First-principles data

We ran r²SCAN on PuSi (Pnma) and found that its mean Bader basin volume V_Bader of Pu is 23.3 Å3 and its mean Bader basin volume V_Bader of Si is 21.5 Å3.
We ran HSE on Bi4V2O11 (P1) and found that its computed direct gap Eg^dir is 4.14 eV, its computed band gap with SOC is 3.61 eV and its computed Eg^dir (with SOC) is 3.73 eV.
We ran r2SCAN+rVV10 shifted to the HSE06 gap on Pb2Cu10O4(SeO3)4Cl7 (Cm) and found that its b-axis refractive index at 589 nm is 2.01, its 589 nm refractive index for polarization 48° off the c-axis is 2.05 and its n(589 nm) at 28° from the a axis is 2.13.
When Ti2MnRh9 (P4/mmm) is calculated with r²SCAN, the bulk modulus B is 240 GPa.
We ran r²SCAN on Ni12Al3As (P4/mmm) and found that its mean Bader basin volume V_Bader of Ni is 12.3 Å3, its mean Bader basin volume V_Bader of Al is 5.0 Å3 and its mean Bader basin volume V_Bader of As is 13.8 Å3.
When ScCoIr2B2 (Cmmm) is calculated with r²SCAN (remark: metallic, and in good metals electrons carry most of the heat), the bulk-to-shear modulus ratio is 1.86, the speed of sound (longitudinal) is 6.16 km/s, the speed of sound (transverse waves) is 3.45 km/s, the mean acoustic wave velocity is 3.84 km/s, the T_Debye is 501 K and the amorphous limit of the lattice thermal conductivity is 1.4 W/mK.
We ran r²SCAN on DyNiZn (P-62m) and found that its volume is 17 Å^3/atom.
When LaSbS2Br2 (P21/c) is calculated with r2SCAN+rVV10, the 46 component of the elastic stiffness tensor in Voigt notation is 0.6 GPa.
We ran r2SCAN+U on MgCdMnCl6 (P42nm) and found that its EFG tensor eigenvalue Vzz for Mn is 1.38 ×10²¹ V/m², its EFG asymmetry parameter η at the Mn site is 0.76, its unsigned quadrupole coupling constant (QCC) of Mn is 11.0 MHz and its highest zero-field quadrupole resonance frequency of the Mn nuclei is 3.03 MHz.
We ran r²SCAN on LaYInSn (Amm2) and found that its 44 component of the elastic stiffness tensor in Voigt notation is 28.8 GPa, its 55 component of the elastic stiffness tensor in Voigt notation is 23.1 GPa and its 66 component of the elastic stiffness tensor in Voigt notation is 60.6 GPa.
We ran r2SCAN+rVV10 on NiRhBi6 (C2/m) and found that its mean Bader basin volume V_Bader of Ni is 14.9 Å3, its mean Bader basin volume V_Bader of Rh is 20.6 Å3 and its mean Bader basin volume V_Bader of Bi is 30.7 Å3.
When TiNbTe4 (P2/m) is calculated with r2SCAN+rVV10, the occupation n_3d per Ti atom is 2.9, the occupied Ti 3d band centre relative to EF is -2.31 eV, the occupation n_4d per Nb atom is 4.3, the occupied Nb 4d band centre relative to EF is -2.75 eV, the occupation n_5s per Te atom is 1.8 and the occupied Te 5s band centre relative to EF is -11.41 eV.